Simulation summary

PBE+D3(BJ) predicts that a two-dimensional crystal of ordered InSe0.5S0.5 (remark: doubtful) has an IP of 6.12 eV. Tersoff (force field) gives ordered Ge0.75Si0.25 (space group P3m1) a mean atomic volume of 21.9 Å^3/atom. PBE predicts that ordered Cs1.5Rb1.5OBr (space group Fmmm) has a ΔHf of -1.30 eV/atom. r2SCAN+D4 gives Cd4Sb2Se (space group P-6m2) a DOS near EF (about ±0.2 eV) of 0.132 states/eV per atom. PBE+U predicts that Sr2CuCrF10 (space group P-1) has a highest spin moment of any atom of 2.630 μB. MACE-MPA-0 (machine-learned potential) predicts that MgPb (space group Pmma) (+1.5% biaxial strain parallel to (001)) (remark: without LO-TO splitting) has a highest-frequency Γ mode without LO–TO splitting of 163 cm^-1. r2SCAN gives ordered Bi2S0.5Se0.5Te2 (space group C2/m) (remark: doubtful: it includes the strain energy of another functional's geometry) a ΔHf of -0.32 eV/atom. r2SCAN gives CaCu5-type YCu5 ((0001) in-plane biaxial strain of -1.5%, no out-of-plane cell relaxation) an E_strain of 6.491 meV per atom and a mean biaxial stress (tension positive) of -4.366 GPa. rev-vdW-DF2 predicts that SiI4 (space group P-43m) has a calculated smallest direct gap of 1.502 eV. PBEsol gives ordered CdS0.25Se0.25Te0.5 (space group Pm) a softest optical mode frequency at q = 0 (negative if unstable) of 24.06 cm^-1. EAM (force field) gives MoSi2-type Au2Al (space group I4/mmm) (-3% axial strain in the [001] direction) an E_strain of 2.492 meV per atom and an axial stress under uniaxial loading (tensile positive) of -1.780 GPa. PBE predicts that ordered Hf0.75Zr0.25O2 (space group I-42m) (remark: doubtful: it includes the strain energy of another functional's geometry) has a ΔHf of -3.52 eV/atom. PBE predicts that CoNiO2 (space group P2/m) ((100) in-plane biaxial strain of +2.4%, no out-of-plane cell relaxation) has a total magnetic moment per atom of 0.00 μB per atom. PBE+D3(BJ) predicts that HfPtS2Se2 (space group Pm) (shear strain of +3% between the [010] and [100] directions) has a ⟨dNN⟩ of 2.477 Å, a shortest S nearest-neighbour distance of 2.412 Å and a longest center-to-vertex distance in the S coordination polyhedron of 2.580 Å. PET-OMat-S (machine-learned potential) predicts that ordered Ga0.5Al0.5As (space group P3m1) (+3% biaxial strain parallel to (0001)) has an E_strain of 18.54 meV per atom and a mean biaxial stress (tension positive) of 3.970 GPa. MS2 gives ordered Cd0.5Hg0.5S0.5Se0.5 (space group Pmm2) (+2.4% biaxial strain parallel to (001)) a mean atomic volume of 27.6 Å^3/atom.